The reaction [C6H5N]H* + CoCp2 → [C6H5N]Co(C5H5)* + CpH (CoCp2 = bis(cyclopentadienyl)cobalt) at a full inhibitor layer of aniline (bound by aniline → C6H6N* + ½ H2; 2.0 per nm²) on clean Co(0001) surface (in-plane cell area 1.47 nm²) was studied in r²SCAN+rVV10 (remark: not checked against measurements), where its overall energy change of reaction from isolated reactants to isolated products equals -0.14 eV.
CH4 adsorbed on Si0.5Ge0.5(100) with OH on the Si and H on the Ge of each dimer, on alternate sides of the row (0.82 intact molecules per nm²) was studied in r²SCAN+rVV10 (remark: one random arrangement of the alloy), where its net atoms-in-molecules (Bader) charge on the adsorbate equals 0.00 e and its vacuum level shift upon adsorption equals 0.03 eV.
Within LC-ωPBE-D3(BJ)/SMD//B3LYP-D4, the aqueous cleavage of the In-P bond of InCl2(H2O)-PH2 (a cluster model of InP) by H3PO4 (3 further explicit waters, etchant at 1 mol/L, a path on which the metal first binds the new group) (remark: this method missed its lab check; the change with temperature is unreliable; the metal has fewer neighbors than in many solids, so may react far more easily than its film; the metal may hold too few waters; ωB97M-V's barriers on metals are below measured ones) is found to have a log10 of the Eyring rate constant per bond (s⁻¹) at 80 °C and 1 M etchant of 5.8 and a log10 of the Eyring rate constant per bond (s⁻¹) at 160 °C and 1 M etchant of 5.1.
Within r²SCAN+rVV10//rev-vdW-DF2, the dissociation of adsorbed MoOBr4 into adsorbed MoOBr3 and Br on Mo(321) (remark: this method puts whole depositions too far uphill) is found to have a ΔrE for separately adsorbed species of -2.63 eV.
F occupying the oxygen site in a-InGaZnO4 (O site with d(O–Ga) = 2.02 Å and d(O–In) = 2.11, 2.16, 2.29 Å in the defect-free cell, εF at CBM, μ = ½E(F2) and ½E(O2)) was studied in hybrid DFT (HSE06) (remark: a learned potential made the glass; not checked against measurements; one site in one model), where its defect formation energy, q = +1 equals -1.01 eV and its defect formation energy, q = -1 equals 1.87 eV.
Within rev-vdW-DF2, Ta(N(CH3)2) adsorbed on Si-terminated TaSi2(10-12) is found to have a net QTAIM charge on the adsorbate of 0.78 e, an adsorption-induced work function shift Δφ for a surface area of 1.53 nm² per adsorbate of -0.65 eV and a highest adsorbate normal-mode frequency (harmonic approximation) of 3015 1/cm.
the elementary step SiI3OCH(CH3)2* + * → CH3CH(CH3)O* + SiI3* on Si-terminated TiSi2(111) in the C54 phase was studied in harmonic transition-state theory on RPBE//rev-vdW-DF2 (remark: only an estimate, as no saddle converged), where its log10 of the reverse rate constant in s⁻¹ at 300 °C, per site at unit coverages equals -0.6 and its log10 of the reactive uptake coefficient per gas-surface collision at T = 300 °C equals -19.3.
Within hybrid DFT (HSE06), polar orthorhombic (Pca21) HfO2 with Gd on 6.25% of the cation sites, Ti on 3.12% of the cation sites and compensating vacancies on 1.56% of the O sites (stress-free, one quasi-random Hf29Gd2TiO63 cell, single domain, axis 1 the long one and 3 along the polarization as counted from fluorite) (remark: not checked against measurements) is found to have a C11 of 303 GPa, a C22 of 387 GPa, a C33 of 391 GPa, a C23 of 119 GPa, a C13 of 83 GPa and a C12 of 113 GPa.
Within rev-vdW-DF2, RhO(hfac) adsorbed on Rh(111) (hfac: hexafluoroacetylacetonate) (remark: this method missed its lab check) is found to have an E_f [Rh(s)/H2O(g)/CH4(g)/HF(g)/H2(g) references] of 9.75 eV.
HCOOH on the (211) surface of iridium was studied in rev-vdW-DF2 (remark: this method missed its lab check), where its Ead (negative = bound) equals -1.11 eV and its formation energy (gas-phase references: H2O, CH4, H2) equals 0.85 eV.
Within ωB97M-V/SMD//B3LYP-D4, the aqueous cleavage of the B-O bond of B(OH)2-OB(OH)2 (a cluster model of B2O3) by HF with H3O⁺ (3 further explicit waters, etchant at 1 mol/L, its parts already together, associative path) (remark: this method missed its lab check) is found to have a ΔE_elec of the reactant complex vs. separated reactants of -35.3 kJ/mol, an Eel(TS1) − Eel(separated reactants) for B–F bond formation with 3 H transfers of -9.2 kJ/mol, an electronic energy of adduct IM1 with respect to the separated reactants of -63.7 kJ/mol, a second-step (2 H transfers) transition-state electronic energy relative to the reactants at infinite separation of -37.3 kJ/mol, an electronic energy ΔE of intermediate 2 (adduct) referenced to the free reactants of -49.3 kJ/mol and a ΔEel of the B–O bond-breaking transition state TS3 vs. separated reactants of -42.8 kJ/mol.
aluminum oxide (Al2O3) in R-3c, #167 (corundum prototype, 1D strain along the normal to (11-20), transverse lattice vectors frozen) was studied in DFT (r2SCAN) (remark: past the first instability in r2SCAN), where its lowest phonon frequency at 15% tensile strain (small-supercell wavevectors, translational modes excluded, negative if imaginary) equals -4.86 THz.